Simulation summary

Calculations on the cleavage of the Sn–O bond by H2O2 (O–O bond retained) in water for the Sn(OH)3-OSn(OH)3 cluster model of SnO2 (3 further explicit waters, etchant at 1 mol/L, a path on which the metal first binds the new group) with ωB97M-V/SMD//B3LYP-D4 (remark: this method missed its lab check; includes the metal's uptake of water; the metal may hold too few waters; forms with a further bridge, which can be much lower, were left out) yield a ΔGPC relative to isolated reactants (T = 25 °C) of -28.9 kJ mol⁻¹. Calculations on OH⁻-induced Si–Si cleavage of SiH2(OH)-SiH2F in water (cluster model for Si) (3 further explicit waters, etchant at 1 mol/L, associative path) with ωB97M-V/SMD//B3LYP-D4 (remark: this method missed its lab check) yield a ΔGPC relative to isolated reactants (T = 25 °C) of -107.9 kJ mol⁻¹. Calculations on OH⁻-mediated Ge–Si bond scission in the SiGe model cluster Ge(SiH3)(OH)2-SiH3 in water (3 further explicit waters, etchant at 1 mol/L, associative path) with ωB97M-V/SMD//B3LYP-D4 (remark: this method missed its lab check) yield a ΔGPC relative to isolated reactants (T = 25 °C) of -23.8 kJ mol⁻¹. With LC-ωPBE-D3(BJ)/SMD//B3LYP-D4, we obtain for the aqueous cleavage of the Si-Si bond of SiH2(OH)-SiH2BH3⁻ (a cluster model of boron-doped silicon) by OH⁻ (3 further explicit waters, etchant at 1 mol/L, associative path) (remark: this method missed its lab check; continuum solvation is poor at so high a charge) a ΔGPC relative to isolated reactants (T = 25 °C) of -93.7 kJ mol⁻¹. Calculations on the breaking of the silicon-hydrogen bond in Si(GeH3)(OH)2-H (a molecular model of SiGe) by the F⁻ ion in water (3 further explicit waters, etchant at 1 mol/L, associative path) with PBE0-D3(BJ)/SMD//B3LYP-D4 (remark: this method missed its lab check) yield a ΔGPC relative to isolated reactants (T = 25 °C) of -57.5 kJ mol⁻¹. Calculations on the cleavage of the Si–C bond in SiF3-CH2SiH3 (model cluster for SiC or SiCO) by aqueous HF2⁻ (3 further explicit waters, etchant at 1 mol/L, associative path) with LC-ωPBE-D3(BJ)/SMD//B3LYP-D4 (remark: this method missed its lab check) yield a ΔGPC relative to isolated reactants (T = 25 °C) of -81.5 kJ mol⁻¹. With LC-ωPBE-D3(BJ)/SMD//B3LYP-D4, we obtain for acidic Ge–O hydrolysis (cluster: Ge(OH)3-OGe(OH)3, model for: GeO2, etchant: aq. H3O⁺) (3 further explicit waters, etchant at 1 mol/L, associative path) (remark: this method missed its lab check; probably too high, as the hydronium must stay beside the bond) a ΔGPC relative to isolated reactants (T = 25 °C) of 38.2 kJ mol⁻¹. With ωB97M-V/C-PCM//B3LYP-D4, we obtain for the aqueous reaction of the HF2⁻ ion with Sn(OH)3-NHSn(OH)3 (a model cluster for the oxidised surface of tin nitride) that breaks the Sn–N bond (3 further explicit waters, etchant at 1 mol/L, a path on which the metal first binds the new group) (remark: this method missed its lab check; includes the metal's uptake of water; the metal may hold too few waters; forms with a further bridge, which can be much lower, were left out) a ΔGPC relative to isolated reactants (T = 25 °C) of -135.2 kJ mol⁻¹. With PBE0-D3(BJ)/SMD//B3LYP-D4, we obtain for OH⁻-mediated Si–Ge bond scission in the SiGe model cluster Si(GeH3)2(OH)-GeH3 in water (3 further explicit waters, etchant at 1 mol/L, associative path) (remark: this method missed its lab check) a ΔGPC relative to isolated reactants (T = 25 °C) of -65.2 kJ mol⁻¹. With ωB97M-V/SMD//B3LYP-D4, we obtain for the Si–O bond-breaking reaction of water with Si(OSiH3)F2-OSiH3 (a cluster mimicking SiO2) promoted by H2PO4⁻(aq) (3 further explicit waters, etchant at 1 mol/L, associative path) (remark: this method missed its lab check) a ΔGPC relative to isolated reactants (T = 25 °C) of 26.2 kJ mol⁻¹. With ωB97M-V/SMD//B3LYP-D4, we obtain for OH⁻-mediated Ge–Si bond scission in the SiGe model cluster GeH2(OH)-SiH3 in water (3 further explicit waters, etchant at 1 mol/L, associative path) (remark: this method missed its lab check) a ΔGPC relative to isolated reactants (T = 25 °C) of -5.6 kJ mol⁻¹. Calculations on the aqueous oxidation of the Ga-As bond of GaCl2(H2O)-AsH2 (a cluster model of GaAs) by Br2 (3 further explicit waters, etchant at 1 mol/L, multistep oxidation) with ωB97M-V/C-PCM//B3LYP-D4 (remark: this method missed its lab check; includes the metal's uptake of water; the metal may hold too few waters) yield a ΔGPC relative to isolated reactants (T = 25 °C) of -198.7 kJ mol⁻¹. Calculations on the aqueous cleavage of the Si-Si bond of SiH(OH)-SiH2 in the ring SiH(OH)(SiH2)3 (a cluster model of amorphous silicon) by HF2⁻ (3 further explicit waters, etchant at 1 mol/L, associative path) with ωB97M-V/C-PCM//B3LYP-D4 (remark: this method missed its lab check) yield a ΔGPC relative to isolated reactants (T = 25 °C) of -147.1 kJ mol⁻¹. Calculations on the Si–O cleavage reaction Si(CH3)(OH)2–OSiH3 + HF + HCl in water (cluster model of low-k OSG) (3 further explicit waters, etchant at 1 mol/L, its parts already together, associative path) with PBE0-D3(BJ)/SMD//B3LYP-D4 (remark: this method missed its lab check) yield a ΔGPC relative to isolated reactants (T = 25 °C) of 0.8 kJ mol⁻¹. With DLPNO-CCSD(T)/CBS//B3LYP-D4 plus ωB97M-V/SMD solvation, we obtain for the aqueous cleavage of the Si-Ge bond of Si(GeH3)(OH)2-GeH3 (a cluster model of SiGe) by HF2⁻ (3 further explicit waters, etchant at 1 mol/L, associative path) (remark: this method missed its lab check) a ΔGPC relative to isolated reactants (T = 25 °C) of -87.9 kJ mol⁻¹. Calculations on the aqueous cleavage of the Si-Si bond of Si(OH)-Si under the dimer of a nine-atom cage cut from Si(100) and capped with H (a cluster model of silicon) by HF2⁻ (3 further explicit waters, etchant at 1 mol/L, associative path) with ωB97M-V/SMD//B3LYP-D4 (remark: this method missed its lab check) yield a ΔGPC relative to isolated reactants (T = 25 °C) of -73.6 kJ mol⁻¹. Calculations on the aqueous cleavage of the Si-O bond of Si(CH2Cl)(OH)2-OSiH3 (a cluster model of a low-k film or a silane's monolayer) by HF with H3O⁺ (3 further explicit waters, etchant at 1 mol/L, its parts already together, associative path) with ωB97M-V/SMD//B3LYP-D4 (remark: this method missed its lab check) yield a ΔGPC relative to isolated reactants (T = 25 °C) of 12.2 kJ mol⁻¹. Calculations on the aqueous cleavage of the Ge-Ge bond of Ge(OH)2-Ge on an edge of a ten-atom cage cut from germanium and capped with H, as on a (100) face (a cluster model of germanium) by HF (3 further explicit waters, etchant at 1 mol/L, associative path) with LC-ωPBE-D3(BJ)/SMD//B3LYP-D4 (remark: this method missed its lab check) yield a ΔGPC relative to isolated reactants (T = 25 °C) of 12.8 kJ mol⁻¹. Calculations on the aqueous cleavage of the Si-Ge bond of Si(GeH3)2F-GeH3 (a cluster model of SiGe) by F⁻ (3 further explicit waters, etchant at 1 mol/L, associative path) with LC-ωPBE-D3(BJ)/SMD//B3LYP-D4 (remark: this method missed its lab check) yield a ΔGPC relative to isolated reactants (T = 25 °C) of -56.9 kJ mol⁻¹. With ωB97M-V/C-PCM//B3LYP-D4, we obtain for the aqueous cleavage of the Si-Ge bond of SiH2(OH)-Ge(GeH3)3 (a cluster model of SiGe) by F⁻ (3 further explicit waters, etchant at 1 mol/L, associative path) (remark: this method missed its lab check) a ΔGPC relative to isolated reactants (T = 25 °C) of -35.5 kJ mol⁻¹. With LC-ωPBE-D3(BJ)/SMD//B3LYP-D4, we obtain for water-induced Si–F scission in Si(OH)2F-F under aqueous conditions (3 further explicit waters, in pure water, associative path) (remark: this method missed its lab check) a ΔGPC relative to isolated reactants (T = 25 °C) of 18.3 kJ mol⁻¹. With PBE0-D3(BJ)/SMD//B3LYP-D4, we obtain for the aqueous cleavage of the Ge-N bond of Ge(OH)3-NHGe(OH)3 (a cluster model of the oxidised surface of a nitride of Ge) by water (3 further explicit waters, in pure water, associative path) (remark: this method missed its lab check) a ΔGPC relative to isolated reactants (T = 25 °C) of -13.5 kJ mol⁻¹. With ωB97M-V/C-PCM//B3LYP-D4, we obtain for the aqueous oxidation of the Si-As bond of Si(OH)3-AsH2 (a cluster model of arsenic-doped silicon) by peracetic acid (3 further explicit waters, etchant at 1 mol/L, multistep oxidation) (remark: this method missed its lab check) a ΔGPC relative to isolated reactants (T = 25 °C) of -381.0 kJ mol⁻¹. Calculations on the aqueous cleavage of the Zr-O bond of Zr(OH)3-OSi(OH)3 (a cluster model of a silicate of Zr) by F⁻ (3 further explicit waters, etchant at 1 mol/L, a path on which the metal first binds the new group) with ωB97M-V/C-PCM//B3LYP-D4 (remark: this method missed its lab check; includes the metal's uptake of water; the metal may hold too few waters; forms with a further bridge, which can be much lower, were left out) yield a ΔGPC relative to isolated reactants (T = 25 °C) of -37.2 kJ mol⁻¹.